NaInSeS (No. 24)
functional: r2SCAN+rVV10
quadrupole coupling size (S): 17.0 MHz
highest NQR line (S): 9.32 MHz

VOs (Pm-3m)
functional: r2SCAN meta-GGA
wavelength (dip in reflectance): 450 nm
reflectance (dip in reflectance): 54 %

V₄WFe₅ (No. 123)
functional: r2SCAN + SOC
magnetic anisotropy constant: 0.56 MJ/m³
magnetic anisotropy energy: 0.050 meV per magnetic atom
magnetic anisotropy field: 2.8 T
magnetic hardness parameter: 1.68
bound on the energy product: 50 kJ/m³
spin magnetisation: 0.50 T

ScGa₂Si (No. 123)
functional: r2SCAN meta-GGA
mean Bader charge (Sc): 1.44 e
mean Bader charge (Ga): -0.30 e
mean Bader charge (Si): -0.83 e